r²SCAN gives an O atom (bonded to 4 Zn; 3.07 Å from the defect) at an O vacancy holding two H (charge +2; as one H on metal and a hydroxyl; the missing O was bonded to 2 In and 2 Zn; nearest metals In at 2.1 Å, In at 2.2 Å, Zn at 2.6 Å, Zn at 3.1 Å and Zn at 3.2 Å) in amorphous In-Ga-Zn-O (In:Ga:Zn = 2:1:3) (remark: such values missed their lab check; a learned potential made the glass) a quadrupole coupling C_Q of ¹⁷O of 2.18 MHz and a field-gradient asymmetry η of 0.81. LAK on r2SCAN geometries predicts that an O atom (bonded to 1 In and 2 Ga; 3.11 Å from the defect) at interstitial H (charge -1; as a hydroxyl; nearest metals Ga at 2.2 Å, Ga at 2.7 Å, Ga at 2.7 Å, Ga at 2.8 Å and In at 3.0 Å) in amorphous In-Ga-Zn-O (In:Ga:Zn = 1:4:1) (remark: such values missed their lab check; a learned potential made the glass; metals trap two of the electrons, and in HSE06 such forms are almost never as stable as charge +1; includes a lasting rearrangement of the glass) has a quadrupole coupling C_Q of ¹⁷O of 4.32 MHz.